Calculated properties

triclinic Li2Cr2O7 (P-1)
functional: r2SCAN+rVV10
modulus of rigidity: 22 GPa
E-modulus: 56 GPa

orthorhombic AgAlS2 (Pmc2_1)
functional: r2SCAN+rVV10
E_compound − E_competing phases: 19 meV atom⁻¹

MnTi7O16 (P21/m)
functional: HSE06
theoretical band-gap energy: 3.3 eV

cubic VFeOsAl (F-43m)
functional: r2SCANh
enthalpy of formation: -0.4 eV per atom

monoclinic Y5GaTe5 (C2/m), (001)-oriented surface
functional: r2SCAN+rVV10
E_surf: 0.7 J/m²

monoclinic CoIrGe2 (P2_1/m)
functional: r2SCAN
magnetic moment per atom: 0.0 μB/atom

BiTe (C2/m), (001) surface
functional: r2SCAN
E_surf: 0.0 J/m²

orthorhombic TiSeS (Pmn2_1)
functional: r2SCAN+rVV10
volumetric mass density: 4.17 g cm⁻³
cohesive energy: 4.97 eV per atom
total DOS at the Fermi energy: 0.08 per eV per atom